Simulation summary

When La2PdCu in P21/m is calculated with DFT (r2SCAN), the density of electronic states at ε_F is 0.94 per eV per atom.
We ran DFT (r2SCAN) on NaIr2Ga2 in P4/mbm and found that its density of electronic states at ε_F is 0.22 per eV per atom.
We ran DFT (r2SCAN) on tetragonal NbV2Fe3 in #123 and found that its density of electronic states at ε_F is 0.74 per eV per atom.
When tetragonal Ru2Al3 in #139 is calculated with DFT (r2SCAN), the density of electronic states at ε_F is 0.23 per eV per atom.
When rhombohedral Nb4GaC2 in #166 is calculated with DFT (r2SCAN), the density of electronic states at ε_F is 0.44 per eV per atom.
We ran r2SCAN+rVV10 on monoclinic NbNiSe2 in #14 and found that its density of electronic states at ε_F is 0.29 per eV per atom.
When orthorhombic Mg2Ni2Ge in #71 is calculated with DFT (r2SCAN), the density of electronic states at ε_F is 0.33 per eV per atom.
When trigonal TiCo3Ga2 in #164 is calculated with DFT (r2SCAN), the density of electronic states at ε_F is 0.25 per eV per atom.
When orthorhombic ZrTiFe in #74 is calculated with DFT (r2SCAN), the density of electronic states at ε_F is 0.53 per eV per atom.
We ran DFT (r2SCAN) on orthorhombic MgZr5Ru6 in #71 and found that its density of electronic states at ε_F is 0.33 per eV per atom.
When Bi4Mn6O19 in I23 is calculated with r2SCAN+U, the density of electronic states at ε_F is 0.36 per eV per atom.
We ran DFT (r2SCAN) on orthorhombic La2Sc3Si4 in #62 and found that its density of electronic states at ε_F is 0.78 per eV per atom.
When tetragonal Zr2RuGa8 in #123 is calculated with DFT (r2SCAN), the density of electronic states at ε_F is 0.39 per eV per atom.
When monoclinic Sc4BiPSe2 in #10 is calculated with DFT (r2SCAN), the density of electronic states at ε_F is 0.47 per eV per atom.
When triclinic Ti2V2Mo5 in #1 is calculated with DFT (r2SCAN), the density of electronic states at ε_F is 0.89 per eV per atom.
We ran DFT (r2SCAN) on orthorhombic CuSeF in #31 and found that its density of electronic states at ε_F is 0.30 per eV per atom.